compound; symmetry; case; theory; remark; result
BaPtInSn2; Imm2; -1.6% biaxial strain in the (001) plane; DFT (PBEsol); -; "density of states N(E) averaged over approximately EF ± 0.2 eV 0.389 states/eV per atom; energy relative to the unstrained structure 3.958 meV atom⁻¹; mean biaxial stress (tension positive) -1.484 GPa"
LaRu2GeP; No. 107; -; HSE06 hybrid DFT; -; "elastic modulus C33 159.6 GPa; elastic modulus C44 90.85 GPa; νH 0.221; polycrystalline longitudinal sound velocity 5.562 km s⁻¹; aggregate shear-wave velocity VS 3.330 km s⁻¹; ΘD (elastic) 421.6 K"
WSTe; Pm; -; PET-OMAD-S+D3(BJ) (machine-learned potential); -; highest zone-center phonon frequency of the computed cell 398.0 cm⁻¹
WRh; No. 51; (010)-plane biaxial strain: +2.4%; DFT (PBEsol); -; lowest optical-branch frequency at the BZ center (negative for an imaginary mode) 76.13 cm⁻¹
NaLaHf2O6; R3; -; DFT (PBEsol); doubtful; hole eff. mass (directional harmonic avg.) 3.446 m0
NaIn2Br3; No. 71; -; BLYP; -; calculated bandgap energy 2.15 eV
KLiSe; No. 187; -; BLYP; -; E_form -1.30 eV atom⁻¹
Co3Si; No. 194; -; rVV10; -; average volume per atom 10.6 Å³ per atom
Hf2Pt2Se7Te; No. 156; 2 GPa; HISS+SOC; doubtful: so small a gap may close between the k-points; calculated bandgap energy 0.02 eV
RbNa2H3; No. 71; uniaxial [001] strain of +1.5%; PET-MAD-S 1.6 (machine-learned potential); -; average volume per atom 18.1 Å³ per atom
ZrIr2Li; No. 123; fixed ZrIr2Zn cell; r2SCAN meta-GGA; doubtful; average Fermi velocity 4.600 10⁵ m/s
FrRuF6; No. 148; -; HSE06 hybrid DFT; -; net magnetic moment μ 0.38 μB/atom
In2GaAlS4; No. 82; -; DFT (PBEsol); -; average volume per atom 23.5 Å³ per atom
Cu2GaBTe4; No. 82; uniaxial ε_[100] = +1%, ε⊥ = 0; DFT (PBEsol); doubtful; εs 14.5
BaCoPtP2; No. 119; -; SevenNet-l3i5 (machine-learned potential); -; lowest optical-branch frequency at the BZ center (negative for an imaginary mode) 18.03 cm⁻¹
Ti2GaS; No. 160; -; HSEsol; -; calculated bandgap energy 0.00 eV